Crystal	Case	Theory	Remark	Height of the proposed path's energy maximum above the individually adsorbed products [eV]
WCl_ad → W_ad + Cl_ad on WSi2(112) (tetragonal, Si termination, preadsorbed O at 14.5 nm⁻²)	1.24 nm² surface supercell	RPBE//rev-vdW-DF2	the surface itself rearranges; the layer rearranges into a higher form than its reference, and a lower one may exist; an adsorbed state may be short-lived; the layer has a lower arrangement that the search missed; the barrier may be too high, as the path starts above the reactants' lowest state; may include a further rebuilding of the surface; no saddle, and the path may rise further	2.06